First-principles data

crystal; theory; remark; vacancy-mediated migration barrier of substitutional Ta on Rh sites along [1-10], as an Ta–vacancy pair [eV]; vacancy-mediated migration barrier of substitutional Ta on Rh sites along [11-1], as an Ta–vacancy pair [eV]; migration activation energy Em of interstitial(cy) Ta parallel to [1-10] [eV]; migration activation energy Em of interstitial(cy) Ta parallel to [11-1] [eV]
Ta diffusion along the Σ3(112)[1-10] symmetric tilt GB in fcc Rh; PBEsol; the same calculation in r2SCAN missed its lab check; 1.28; 1.41; 0.77; 0.86